Q: What does PBEsol + Boltzmann transport with a constant relaxation time give for MgCd (space group Pmma) (r2SCAN structure, axes b < a < c) (remark: the same calculation in r2SCAN missed its lab check on Hall coefficients for a constant mean free path)?
A: The ordinary low-field Hall coefficient R_H for B ∥ a at 295 K (negative for electrons) is 0.829 ×10⁻¹⁰ m³/C, the 295 K ordinary Hall coeff. (low field, B along b, − for electrons, + for holes) is 0.390 ×10⁻¹⁰ m³/C, the low-field ordinary R_H (295 K, H ∥ c) is 1.54 ×10⁻¹⁰ m³/C and the directionally averaged low-field Hall coefficient R_0 at T = 295 K is 0.921 ×10⁻¹⁰ m³/C.

Task: estimate the HSE06 + Boltzmann transport with a constant mean free path result for PRhTa (space group Pnma) (geometry optimized at the r²SCAN level, axis convention b < a < c) (remark: the same calculation in r2SCAN missed its lab check).
Answer: ordinary low-field Hall coefficient R_H for B ∥ a at 295 K (negative for electrons) -0.436 ×10⁻¹⁰ m³/C, 295 K ordinary Hall coeff. (low field, B along b, − for electrons, + for holes) -6.04 ×10⁻¹⁰ m³/C, low-field ordinary R_H (295 K, H ∥ c) -4.14 ×10⁻¹⁰ m³/C and directionally averaged low-field Hall coefficient R_0 at T = 295 K -3.54 ×10⁻¹⁰ m³/C

Q: What does HSE06 + Boltzmann transport with a constant mean free path give for triclinic IrTe2 (space group P-1) (relaxed using the r2SCAN functional, a the shortest axis and c the longest) (remark: the same calculation in r2SCAN missed its lab check; without dispersion, so weakly bound layers or chains may lie too far apart; the mean Hall coefficient's sign depends on the scattering that is assumed; so anisotropic that a polycrystal's value can lie far from the mean)?
A: The directionally averaged low-field Hall coefficient R_0 at T = 295 K is 3.53 ×10⁻¹⁰ m³/C.

Task: estimate the LAK + Boltzmann transport with a constant mean free path result for Ge12LaPt4 (space group Im-3) (r²SCAN geometry) (remark: the same calculation in r2SCAN missed its lab check).
Answer: ordinary low-field Hall coefficient R_H at 295 K (negative for electrons) 2.93 ×10⁻¹⁰ m³/C

Q: What does r2SCAN + SOC + Boltzmann transport with a constant relaxation time give for AuH3Ti3 (space group Pm-3n) (r²SCAN geometry) (remark: the same calculation in r2SCAN missed its lab check on Hall coefficients for a constant mean free path)?
A: The ordinary low-field Hall coefficient R_H at 295 K (negative for electrons) is 7.52 ×10⁻¹⁰ m³/C.

Task: estimate the LAK + Boltzmann transport with a constant mean free path result for hcp Hf (space group P63/mmc) (r²SCAN geometry) (remark: the same calculation in r2SCAN missed its lab check).
Answer: ordinary low-field Hall coefficient R_H for B ∥ a at 295 K (negative for electrons) -2.31 ×10⁻¹⁰ m³/C, low-field ordinary R_H (295 K, H ∥ c) -0.384 ×10⁻¹⁰ m³/C and directionally averaged low-field Hall coefficient R_0 at T = 295 K -1.67 ×10⁻¹⁰ m³/C

Q: What does PBEsol + Boltzmann transport with a constant relaxation time give for half-Heusler BiMgNi (r²SCAN geometry) (remark: the same calculation in r2SCAN missed its lab check on Hall coefficients for a constant mean free path)?
A: The ordinary low-field Hall coefficient R_H at 295 K (negative for electrons) is 1.80 ×10⁻¹⁰ m³/C.

Q: What does LAK + Boltzmann transport with a constant mean free path give for Au3Rb2Tl (space group Pmma) (relaxed using the r2SCAN functional, a the shortest axis and c the longest) (remark: the same calculation in r2SCAN missed its lab check; the mean Hall coefficient's sign depends on the scattering that is assumed; so anisotropic that a polycrystal's value can lie far from the mean)?
A: The ordinary low-field Hall coefficient R_H for B ∥ a at 295 K (negative for electrons) is -189 ×10⁻¹⁰ m³/C, the 295 K ordinary Hall coeff. (low field, B along b, − for electrons, + for holes) is 85.2 ×10⁻¹⁰ m³/C, the low-field ordinary R_H (295 K, H ∥ c) is 51.4 ×10⁻¹⁰ m³/C and the directionally averaged low-field Hall coefficient R_0 at T = 295 K is -17.3 ×10⁻¹⁰ m³/C.

Task: estimate the PBEsol + Boltzmann transport with a constant mean free path result for BaMgGe (space group P4/nmm) (r2SCAN structure) (remark: the same calculation in r2SCAN missed its lab check; the mean Hall coefficient's sign depends on the scattering that is assumed; so anisotropic that a polycrystal's value can lie far from the mean).
Answer: ordinary low-field Hall coefficient R_H for B ∥ a at 295 K (negative for electrons) -33.0 ×10⁻¹⁰ m³/C, low-field ordinary R_H (295 K, H ∥ c) 49.3 ×10⁻¹⁰ m³/C and directionally averaged low-field Hall coefficient R_0 at T = 295 K -5.54 ×10⁻¹⁰ m³/C

Q: What does HSE06 + Boltzmann transport with a constant mean free path give for KRh2P2 (space group I4/mmm) (r2SCAN structure) (remark: the same calculation in r2SCAN missed its lab check; a component's sign depends on the scattering that is assumed; so anisotropic that a polycrystal's value can lie far from the mean)?
A: The ordinary low-field Hall coefficient R_H for B ∥ a at 295 K (negative for electrons) is -5.15 ×10⁻¹⁰ m³/C, the low-field ordinary R_H (295 K, H ∥ c) is -7.90 ×10⁻¹⁰ m³/C and the directionally averaged low-field Hall coefficient R_0 at T = 295 K is -6.07 ×10⁻¹⁰ m³/C.

Q: What does r2SCAN + SOC + Boltzmann transport with a constant mean free path give for Li5Sn2 (space group R-3m) (r²SCAN geometry) (remark: the same calculation in r2SCAN missed its lab check)?
A: The ordinary low-field Hall coefficient R_H for B ∥ a at 295 K (negative for electrons) is 3.15 ×10⁻¹⁰ m³/C, the low-field ordinary R_H (295 K, H ∥ c) is 2.32 ×10⁻¹⁰ m³/C and the directionally averaged low-field Hall coefficient R_0 at T = 295 K is 2.87 ×10⁻¹⁰ m³/C.

Task: estimate the r2SCAN + SOC + Boltzmann transport with a constant mean free path result for beta-CuSe (relaxed using the r2SCAN functional, a the shortest axis and c the longest) (remark: the same calculation in r2SCAN missed its lab check; a component's sign depends on the scattering that is assumed; so anisotropic that a polycrystal's value can lie far from the mean).
Answer: ordinary low-field Hall coefficient R_H for B ∥ a at 295 K (negative for electrons) 1.24 ×10⁻¹⁰ m³/C, 295 K ordinary Hall coeff. (low field, B along b, − for electrons, + for holes) 8.19 ×10⁻¹⁰ m³/C, low-field ordinary R_H (295 K, H ∥ c) 7.68 ×10⁻¹⁰ m³/C and directionally averaged low-field Hall coefficient R_0 at T = 295 K 5.70 ×10⁻¹⁰ m³/C

Q: What does RPBE + Boltzmann transport with electron-phonon scattering give for Li2AuSn (space group F-43m) (remark: the same calculation in r2SCAN missed its lab check on Hall coefficients for a constant mean free path)?
A: The ordinary low-field Hall coefficient R_H at 295 K (negative for electrons) is 2.38 ×10⁻¹⁰ m³/C and the phonon-limited Hall mobility μ_H at 295 K is 18 cm2/V·s.

Task: estimate the PBEsol + Boltzmann transport with a constant mean free path result for CrB-type BNb (r2SCAN cell and atomic positions, with b > a > c) (remark: the same calculation in r2SCAN missed its lab check).
Answer: ordinary low-field Hall coefficient R_H for B ∥ a at 295 K (negative for electrons) -5.10 ×10⁻¹⁰ m³/C, 295 K ordinary Hall coeff. (low field, B along b, − for electrons, + for holes) -3.78 ×10⁻¹⁰ m³/C, low-field ordinary R_H (295 K, H ∥ c) -8.05 ×10⁻¹⁰ m³/C and directionally averaged low-field Hall coefficient R_0 at T = 295 K -5.64 ×10⁻¹⁰ m³/C

Q: What does PBEsol + Boltzmann transport with a constant mean free path give for Ag2CaGe2 (space group I4/mmm) (r²SCAN geometry) (remark: the same calculation in r2SCAN missed its lab check; the mean Hall coefficient's sign depends on the scattering that is assumed)?
A: The ordinary low-field Hall coefficient R_H for B ∥ a at 295 K (negative for electrons) is 0.492 ×10⁻¹⁰ m³/C, the low-field ordinary R_H (295 K, H ∥ c) is 0.110 ×10⁻¹⁰ m³/C and the directionally averaged low-field Hall coefficient R_0 at T = 295 K is 0.365 ×10⁻¹⁰ m³/C.

Task: estimate the LAK + Boltzmann transport with a constant relaxation time result for NiSiY (space group Pnma) (geometry optimized at the r²SCAN level, axis convention b < a < c) (remark: the same calculation in r2SCAN missed its lab check on Hall coefficients for a constant mean free path; so anisotropic that a polycrystal's value can lie far from the mean).
Answer: ordinary low-field Hall coefficient R_H for B ∥ a at 295 K (negative for electrons) 5.53 ×10⁻¹⁰ m³/C, 295 K ordinary Hall coeff. (low field, B along b, − for electrons, + for holes) -0.954 ×10⁻¹⁰ m³/C, low-field ordinary R_H (295 K, H ∥ c) 2.98 ×10⁻¹⁰ m³/C and directionally averaged low-field Hall coefficient R_0 at T = 295 K 2.52 ×10⁻¹⁰ m³/C